First-principles data

Task: estimate the GFN1-xTB (tight binding) result for a neutral Sn antisite on the Ge site (site 6 of 6) in SnSi₅Ge₆ in P3m1 (36-atom cell).
Answer: calculated energy gap between occupied and unoccupied states 0.071 eV

Q: What does RPBE give for barium aluminum silicide (BaAl₂Si₂) in Pnma?
A: The near-Fermi-level density of states (DOS, window half-width ≈ 0.4 eV) is 0.115 states/eV per atom.

Q: What does PBE+D3(BJ) give for Si₃Se₂O₄ in C2?
A: The calculated largest energy gap near the Fermi level is 2.514 eV and the calculated energy gap between occupied and unoccupied states is 2.514 eV.

Task: estimate the DFT-LDA result for WMoO6 in Pmc21.
Answer: calculated minimum vertical band gap 2.235 eV

Task: estimate the GGA-PBE result for a (010)-oriented surface of platinum nickel germanide (PtNiGe₂) in P2₁/m (7.2 Å film).
Answer: WF 4.7 eV

Task: estimate the GGA-PBE result for GeSi₃C₃Sn in P3m1.
Answer: a-axis lattice constant 3.385 Å and lattice parameter c 11.52 Å

Task: estimate the optB88-vdW result for the (110) surface of Ti2AgIn in P4mm (7.0 Å film).
Answer: near-Fermi-level density of states (DOS, window half-width ≈ 0.2 eV) 1.427 states/eV per atom

Q: What does PET-OMAD-S (machine-learned potential) give for a neutral Te antisite on the Sn site in zirconium tin telluride (ZrSnTe₄) in P2/m (24-atom cell, from the pure elements) (remark: doubtful: it includes the strain energy of another functional's geometry)?
A: The E_f is 0.6 eV.

Q: What does r²SCAN give for CdAg3 in Pm-3m?
A: The D_calc is 10.07 g/cc, the mean NN distance is 2.941 Å, the average nearest-neighbor distance around Cd (CN = 12) is 2.941 Å and the average nearest-neighbor distance around Ag (CN = 12) is 2.941 Å.

Q: What does r²SCAN give for a neutral vacant O site (3-fold site) in gamma-HMnO₂ in P2₁/c (32-atom cell, from the pure elements)?
A: The E_f is 3.9 eV.

Task: estimate the GGA-PBE result for a neutral Ti vacancy in rutile TiO2 in P42/mnm (48-atom cell) (remark: doubtful).
Answer: total magnetization of the cell 2.034 μ_B and maximum site-projected spin moment 0.824 μ_B

Task: estimate the GGA-PBE result for a substitutional Ca impurity at the Ba site in BaSrBi₆ intermetallic in P4/mmm (1 in 4).
Answer: near-Fermi-level density of states (DOS, window half-width ≈ 0.4 eV) 0.523 states/eV per atom